DFT results

At the DD-PBE0 on HSE06 geometries level, aluminum-site nickel (Ni_Al) in α-Al2O3 (R-3c) (charge -1, spin 1, about C3 symmetry, nucleus: Al with 6 O at 1.86 to 1.98 Å, 3.49 Å from the atom with the most spin, mean of 3 alike) shows a quadrupole coupling eQVzz/h of ²⁷Al of -4.11 MHz and a net spin on the atom (in its Voronoi cell) of 0.001 electrons.

According to HSE06 on r2SCAN+rVV10 geometries, wurtzite AlN with Mg on 25% of the cation sites and Zr on 25% of the cation sites, with the dopants confined to every second basal plane (stress-free, Al24Mg12Zr12N48 cell, uniform polarization reversal through the layered hexagonal structure) has a theoretical band gap (at the transition state) of 2.73 eV.

According to HSE06, the nitrogen–sodium complex (N_O–Na_Zn) in ZnO (charge state -1, total spin 1/2, approximate point group C3v) has a net spin on all the N atoms of 0.85 electrons, a net spin on all the Na atoms of 0.04 electrons, a net spin on all the O atoms of 0.08 electrons and a net spin on all the Zn atoms of 0.04 electrons.

At the PBEsol on HSE06 geometries level, the boron–nitrogen complex (B_Si–N_O) in sinoite (Si2N2O) (charge +1, spin 1/2, about C1 symmetry, nucleus: Si with 4 N at 1.66 to 1.77 Å, 1.75 Å from the atom with the most spin) shows a net spin on the atom (in its Voronoi cell) of 0.004 electrons.

According to PBEsol, a P adatom on Pt(111) (remark: not checked against measurements) has an adsorption energy from the free atom (negative if bound) of -6.107 eV.

At the r2SCAN level, wurtzite AlN with Ga on 4.17% of the cation sites and Y on 4.17% of the cation sites (stress-free, one quasi-random Al44Ga2Y2N48 cell, uniform polarization reversal through the layered hexagonal structure) shows a spontaneous polarization (half the charge switched along c) of 131.2 μC/cm².

According to DD-PBE0, interstitial H in amorphous In-Sn-O with an In/Sn atomic ratio of 9/1 (realization no. 1 of the 153-atom cell) (remark: a learned potential made the glass; the activation energy is too high, to judge by measurements on In-Ga-Zn oxides) has a long-range migration barrier from the deepest site (charge +1) of 1.43 eV.

At the HSE06 level, interstitial carbon near the 4H-SiC(11-20)/SiO2 interface (d = 0.7 Å into a-SiO2 (interface 2), coordination 1 C + 1 O for charge +2 and 1 O + 2 Si for charge -2) (remark: one site in one model; the defect moves or rebonds away from this site; its depth differs with its charge) shows a net spin moment (charge state -2) of 0.00 μB, a length of the C atom's shortest bond, to O (charge state -2) of 1.208 Å and an intrinsic atomic orbital (IAO) charge of the C atom (charge state -2) of -0.12 e.

At the r2SCAN on HSE06 geometries level, the carbon–titanium complex (C_O–Ti_Hf) in ferroelectric orthorhombic HfO2 (charge +1, spin 1/2, on the O site with 3 Hf at a mean 2.10 Å, about C1 symmetry, nucleus: O with 1 C at 1.41 Å, 2 Hf at 2.18 to 2.42 Å and 1 Ti at 2.20 Å, 1.41 Å from the atom with the most spin) (remark: this charge is never the stable one; the electron may be partly the host's own) shows a quadrupole coupling eQVzz/h of ¹⁷O of -6.53 MHz and a net spin on the atom (in its Voronoi cell) of 0.085 electrons.

At the r2SCAN+rVV10 on r2SCAN geometries level, (01-12) cleavage through a layer of interstitial H in rhombohedral TaLiO3 (R3c) (LiNbO3-type crystal split between planes 1.03 Å apart, H at 7.12 per nm² (2 per primitive cell of the plane), no net charge, one half ending in Li and the other in O) (remark: not checked against measurements; may depend on the slab's thickness) shows a change in the rigid work of separation per H atom (from the pure crystal's) of -0.91 eV.

According to HSE06 on r2SCAN geometries, an O atom (neighbours Ga at 1.89 Å (which has 4 O), Ga at 1.90 Å (4 O), Ga at 2.02 Å (5 O), Ga at 2.05 Å (5 O); 3.69 Å from the defect) at an O vacancy (charge +2; the missing O was bonded to 3 Ga; nearest metals Ga at 1.8 Å, Ga at 1.9 Å, Ga at 2.6 Å, Ga at 3.2 Å and Ga at 3.3 Å) in amorphous gallium zinc oxide with an atomic Ga:Zn ratio of 5:1 (remark: such values missed their lab check; a learned potential made the glass; includes a lasting rearrangement of the glass) has a quadrupole coupling C_Q of ¹⁷O of -3.17 MHz and a field-gradient asymmetry η of 0.58.

According to r2SCAN+rVV10, the reaction SiH4(g) → SiH3* + H* (dissociative adsorption) at two atoms of one trimer (bare As and bare As) on GaAs(111)B-2×2 free of foreign adsorbates (1.66 nm² supercell) has a Si-As distance at the transition state (a bond that the reaction forms) of 2.43 Å, a H-As distance at the transition state (a bond that the reaction forms) of 1.78 Å, a Si-H distance at the transition state (a bond that the reaction breaks) of 1.99 Å and a lower bound on the transition state's imaginary frequency of 291 cm-1.

At the PBEsol level, cubic Co (Fm-3m) (stretched along [111], otherwise unconstrained) (remark: not checked against measurements; the functionals may not fail in the same way; in PBEsol an instability sets in before the peak) shows an engineering tensile strain at the peak stress of 25 %.

At the r2SCAN ΔSCF on HSE06 geometries level, an O atom (bonded to 3 Al at 1.77 to 1.94 Å; 4.7 Å from the defect's centre; 3.6 Å into the amorphous Al2O3 from the interface) at an O vacancy with added 2 H (charge +4; 0.1 Å into the amorphous InGaZn4O7 from the interface) in a stack of a-Al2O3 on a-InGaZn4O7 (remark: atoms' shifts narrowly missed their lab check; one small model of the interface; includes a wider rearrangement of the stack; the passivant doesn't stay bonded at the defect) shows a core-level O 1s binding-energy shift (relative to the mean line inside the amorphous Al2O3 without the defect) of 0.84 eV.

According to PBEsol on r2SCAN+rVV10 geometries, a shorted capacitor of tetragonal (P4mm) PbTiO3 (001) between RuO2-ended SrRuO3(001) electrodes (17 cation planes thick, ending in PbO, cubic perovskite SrRuO3 strained to fit the film, abrupt single-domain model, with Ca in place of all the outermost cations at its top interface, polarized toward the top interface) (remark: not checked against measurements; sensitive to spin; a band edge is near the Fermi level in r2SCAN+rVV10, so carriers may spill into the film; a band edge is near the Fermi level in r2SCAN+rVV10, so carriers may spill into the film in the reference capacitor) has a shift of the top interface's electron barrier from the stoichiometric interface's of -0.01 eV.

At the optB86b-vdW on r2SCAN geometries level, vacancy-mediated migration of tantalum in cubic Mo3Si (Pm-3n) (substitutional on the Mo site, paired with V_Mo) (remark: not checked against measurements) shows a solute-vacancy binding energy (positive if they attract) of 0.14 eV.

At the rev-vdW-DF2 level, atomic fluorine on the silicon-terminated (112) face of tetragonal WSi2 precovered with oxygen at 12.1 atoms/nm² (supercell area of 1.24 nm²) (remark: this method missed its lab check on clean surfaces; the surface itself rearranges; the layer rearranges into a higher form than its reference, and a lower one may exist; may include a further rebuilding of the surface) shows an adsorption energy (negative if bound) of -5.58 eV and a change in adsorption energy from the clean surface (positive if weaker) of 0.08 eV.

According to PBEsol, polar orthorhombic (Pca21) Hf0.5Zr0.5O2 with Sc on 9.38% of the cation sites and V on 9.38% of the cation sites (stress-free, one quasi-random Hf13Zr13Sc3V3O64 cell, uniform polarization reversal with oxygen crossing the cation planes, through Pbcm) (remark: not checked against measurements) has a switching barrier of 114.2 meV per formula unit, an energy of the reversed state relative to the start, with the dopants left in place of 3.7 meV per formula unit and a spontaneous polarization (half the charge switched along c) of 76.3 μC/cm².

At the PBEsol on HSE06 geometries level, Mg on Ga's site next to Zn on Ga's site in β-Ga2O3 (C2/m) (charge 0, spin 1, on the Ga site with 4 O at a mean 1.84 Å and the Ga site with 6 O at a mean 2.00 Å, about C1 symmetry, nucleus: Ga with 4 O at 1.81 to 1.90 Å, 4.81 Å from the atom with the most spin) (remark: the ground state is unsure; the isotropic part lacks core polarization) shows an isotropic ⁶⁹Ga hyperfine coupling a of -28.2 MHz and an axial ⁶⁹Ga hyperfine coupling b (A∥ = a + 2b) of -0.56 MHz.

At the r2SCAN on r2SCAN+rVV10 geometries level, a slab model of the monoclinic ZrO2 (001) surface (P21/c, free-standing, 6 cation layers) (2×1 cell, bare, 2 Sm on Zr sites and 1 O vacancy per 54 Å² cell, dopants in the outermost cation layer) (remark: the same calculation in r2SCAN+rVV10 missed its lab check; the doped film is only metastable with the dopants in the middle; includes a rearrangement of a face with the dopants in the middle) shows a segregation energy from the film's middle (negative if favorable) of -0.500 eV per Sm.

At the r2SCAN level, vacancy-mediated migration of rhodium in trigonal Nb2N (P-31m) (substitutional on the Nb site, paired with V_Nb) (remark: not checked against measurements; activation energies built on it missed their lab check) shows a migration barrier (within the (001) plane) of 2.99 eV, a upper bound on the migration barrier (in all three dimensions) of 3.22 eV and a top of the highest hop in which the guest moves (above the lowest guest-vacancy pair) of 1.94 eV.

At the RPBE//rev-vdW-DF2 level, the reaction (MeCp)* + O* → cyclo[C(CH2)CHCHCHCH]* + OH* on Rh(100) (remark: not checked against measurements) shows a reaction energy (each species adsorbed separately) of -0.36 eV.

According to r2SCAN with HSE06 band edges, cerium-site lithium (Li_Ce) in fluorite CeO2 (remark: r2SCAN misplaces the host's 4f levels; the host's gap may be too narrow; the carriers probably lie mostly on the host's atoms) has a transition level above valence band (+1/0) of 0.86 eV, a transition level below conduction band (+1/0) of 2.77 eV, a transition level above valence band (0/-3) of 1.52 eV and a transition level below conduction band (0/-3) of 2.11 eV.

At the r2SCAN level, an O atom (bonded to 1 In and 2 Zn; 3.11 Å from the defect) at interstitial H (charge -1; as H on metal; nearest metals Zn at 1.7 Å, Zn at 1.8 Å, Zn at 1.9 Å, Ga at 3.5 Å and In at 3.5 Å) in amorphous 2:1:3 indium-gallium-zinc oxide (remark: such values missed their lab check; a learned potential made the glass; usually not the lowest form at this charge; includes a lasting rearrangement of the glass) shows a quadrupole coupling C_Q of ¹⁷O of 4.41 MHz and a field-gradient asymmetry η of 0.41.

At the ωB97M-V//ωB97X-D3(BJ) level, the gas-phase dissociation NbCl5(SMe2)⁺ (in loosely held pieces) → NbCl5 + Me2S⁺ (remark: not checked against measurements; DFT may falsely share the charge between the ion's pieces) shows a dissociation energy at 0 K of 0.59 eV.

At the PBEsol level, diffusion of the pair of substitutional Al and a vacancy on Si sites along the coincidence interface of tetragonal MoSi2(110) with Ti-terminated TiN(111) (4:9 coincidence cell, rotation angle 0.1°, TiN strained by 0.9% and 0.6%) (remark: the same calculation in r2SCAN missed its lab check; an idealized interface) shows a segregation energy from the same defect in bulk MoSi2 (negative if bound) of -0.75 eV.

At the transition-state theory on r2SCAN+rVV10 level, the reaction As-Se + H2 → As-H + H-Se of one molecule with one As-Se bond in amorphous As2Se3 (at one 2.52 Å bond picked for a low product, with the attacked As bonded to 3 Se, and the leaving Se to 2 As at an angle of 87° to the bond) (remark: not checked against measurements; a learned potential made the glass; no tunnelling or back reaction) shows a log10 of the prefactor in s⁻¹ (including the zero-point term, 900 °C) of 11.8.

According to PBEsol ΔSCF on r2SCAN+rVV10 geometries, an N atom (bonded to 3 C, and to W of the surface) of intact adsorbed NEt3 on adsorbate-free W(110) (adsorbed at an areal density of 0.88/nm²) (remark: its lab check passed, but had no case like this) has a core-level N 1s binding energy (from the Fermi level, calibrated to one measured line) of 400.16 eV.

At the harmonic transition-state theory on optB88-vdW//rev-vdW-DF2 level, the reaction Si2Cl6* → SiCl2SiCl3* + Cl* on Si-terminated C54-TiSi2(111) precovered with 13.2 F per nm² (1.36 nm² cell) (remark: the same calculation in rev-vdW-DF2 missed its lab check on clean surfaces' barriers; the layer has a lower arrangement that the search missed; the surface itself rearranges; counts from the reactant's rearranged layer; the top may be too high, as its layer is in a higher form than the reactant's; the search may have missed a lower arrangement of the layer; may include a further rebuilding of the surface; the layer is metastable; the barrier may be too low, as DFT didn't follow the whole path; may be too fast, as any rise to the separated fragments isn't counted) shows a log10 of the reaction probability per collision from the gas (300 °C, if the layer doesn't block it) of -9.4.

According to harmonic transition-state theory on RPBE//rev-vdW-DF2, the surface reaction CNH2_ads → NH2_ads + C_ads at the Al/Ru-terminated (110) surface of RuAl has a log10 of the forward rate constant in s⁻¹ (200 °C) of -1.4, a log10 of the forward rate constant in s⁻¹ (300 °C) of 1.1, a log10 of the forward rate constant in s⁻¹ (400 °C) of 2.8 and a log10 of the backward rate constant in s⁻¹ (300 °C, per site at unit coverages) of 2.9.

According to r2SCAN, cubic BAs (F-43m) (shear plane (111), shear direction [11-2], isotropic tension held at 2 GPa, remaining stresses relaxed, with the hydrostatically expanded crystal as the stress and strain reference) has a strain normal to the plane (at 1.4% shear strain) of 0.0 %, a strain normal to the plane (at 3.5% shear strain) of 0.0 %, a strain normal to the plane (at 7% shear strain) of 0.2 %, a strain normal to the plane (at 10.5% shear strain) of 0.3 %, a strain normal to the plane (at 14% shear strain) of 0.6 % and a strain normal to the plane (at 17.5% shear strain) of 0.8 %.

At the LAK on r2SCAN geometries level, a Zn atom (bonded to 4 O; 3.54 Å from the defect) at an O vacancy (charge 0; the missing O was bonded to 1 Ga and 3 Zn; nearest metals Zn at 1.7 Å, Zn at 1.8 Å, Zn at 1.9 Å, Ga at 3.0 Å and Zn at 3.2 Å) in amorphous gallium zinc oxide with an atomic Ga:Zn ratio of 1:2 (remark: such values missed their lab check; a learned potential made the glass; includes a lasting rearrangement of the glass) shows a quadrupole coupling C_Q of ⁶⁷Zn of -41.4 MHz.